An O atom (bonded to 1 In, 1 Ga and 2 Zn; to 1 In, 1 Ga and 1 Zn without the defect; 3.44 Å from the defect) at an O vacancy (charge 0; the missing O was bonded to 3 In and 1 Zn; nearest metals Zn at 1.6 Å, In at 2.0 Å, In at 2.3 Å, In at 2.5 Å and Zn at 3.0 Å) in amorphous InGaZnO4 was studied in LAK on r2SCAN geometries (remark: such values missed their lab check; a learned potential made the glass), where its quadrupole coupling C_Q of ¹⁷O equals 3.04 MHz.